Formula & Space group & Functional & Result \\
\hline
Ba2Cl6Ra & Immm & the Bethe-Salpeter equation (on r2SCAN's bands) & BSE binding energy of the lowest singlet exciton 1.089 eV; energy separation from S1 to the first bright excitonic state 208 meV; total oscillator strength of the lowest bright exciton 0.18 per nm³; polarization-maximized oscillator strength of the lowest bright excitonic transition 0.6 per nm³; energy of the lowest singlet exciton relative to the lowest triplet 152.0 meV \\
CsTl4I5 & P4/m & r2SCAN+rVV10 & formation enthalpy -0.92 eV/atom \\
F6MgU & R-3 & r2SCAN+rVV10 & rigidity modulus 20 GPa; modulus of elasticity in tension 48 GPa \\
H2MnNi7 & Fm-3m & r2SCAN & max. atomic moment 3.77 μB; net magnetization 0.99 T; magnitude of the spin polarisation of the Fermi-level density of states 60 %; energy gain of the FM state over the most stable alternative spin configuration 42.4 meV per magnetic atom \\